Simulation summary

- Ru3IrO8 [P2/m]: LDA average distance between Ru and its 6 nearest neighbours 1.947 Å
- monoclinic OsRu₃P₈ [#12]: GGA-PBEsol average distance between Ru and its 6 nearest neighbours 2.355 Å, average distance between Os and its 6 nearest neighbours 2.360 Å